monoclinic digallium trisulfide (Cc, no. 9), Re_Ga defect (site 2 of 2), sublattice concentration 1/12 | r2SCAN (remark: doubtful) | ⟨dNN⟩ (dopant site, 4-fold coordination): 2.256 Å
Al₂AsBi (I-42d, no. 122), Asᵢ (q = 0) defect, cell size N_atoms = 32 | r2SCAN | maximum host-atom displacement: 1.395 Å
CsRbK2Na4Se4 (I4mm) | PBEsol | speed of sound (longitudinal, polycrystalline): 3.300 km s⁻¹ | transverse elastic wave velocity in the polycrystal: 1.791 km s⁻¹ | Debye temperature (elastic): 191.2 K
L21 MnCu₂Al, Si_Al defect, x_Si = 25% | r2SCAN (remark: doubtful) | spin polarisation near the Fermi level: -4.47 %
Sn₅Se₄ (P2₁/c, no. 14), V_Sn (q = 0) defect (next to 3 Se and 3 Sn), Sn-rich limit, 36-atom supercell | HSE06 (remark: doubtful: it includes the strain energy of another functional's geometry) | E_f: 0.80 eV
Ni₂InGa₂, thin film exposing the (10-10) face, ≈11-Å-thick layer with the outermost Ga substituted by Zn, indices in the ordered crystal's lattice basis | r2SCAN | WF: 4.58 eV
WMo₃Ge₅Si₃ (P4mm, no. 99), Si_Mo (q = 0) defect (next to 9 Ge and 1 Si), pure-element reservoirs, 48-atom supercell | r2SCAN+SOC (remark: doubtful: it includes the strain energy of another functional's geometry) | E_f: 4.75 eV
Zr₅Ti₂N₇ (I4/mmm, no. 139), Ta_Zr defect (site 2 of 3), x_Ta = 4% | PBEsol | DOS near EF (about ±0.4 eV): 0.387 states/eV per atom
CaNiSi₃(100) surface (I4mm, no. 107), 8.1 Å slab | r2SCAN | DOS near EF (about ±0.2 eV): 0.389 states/eV per atom
Sn₂HfF₈ (C2/m, no. 12) | rVV10 | lowest Γ-point phonon frequency excluding acoustic modes (imaginary reported as negative): 60.95 cm-1
Y₆As₂PTe₃ (P-1, no. 2), Pᵢ (q = 0) defect, cell size N_atoms = 36 | HSE06 | DOS near EF (about ±0.4 eV): 0.270 states/eV per atom
Zn2STe (Cm), Se substituting for Te (site 2 of 3), 1 in 9 | MACE-MPA-0+D3(BJ) (machine-learned potential) | ΔE_sub: -0.83 eV
CoAuIn3 (P3m1) | PBEsol | DOS near EF (about ±0.4 eV): 0.398 states/eV per atom
Zr₂ZnIn, thin film exposing the (100) face, thickness ≈ 11 Å, indexed as {110} in the underlying tetragonal cell, Ga substituted for the outermost In | HSE06 | DOS near EF (about ±0.2 eV): 0.719 states/eV per atom
Na₂ScO₆I(11-20) surface (R-3, no. 148), 11.0 Å slab | r2SCAN | specific surface energy: 1.51 J m-2
CaRuNiSi₂(100) surface (I-4m2, no. 119), 5.9 Å slab | BEEF-vdW | DOS near EF (about ±0.2 eV): 0.642 states/eV per atom